{"formula": "orthorhombic Ba3O2(AsO4)", "sg": "Cmc2_1", "xc": "HSE06 hybrid DFT", "largest sphere-integrated O moment magnitude [μ_B]": 0.53}